When monoclinic ordered MgTe0.5S0.5 (Cm, no. 8) is calculated with B3PW91, the calculated bandgap is 2.78 eV. We ran PBEsol+DMFT on hexagonal Lu2Ni2Te (P-6m2, no. 187) and found that its calculated bandgap is 0.00 eV.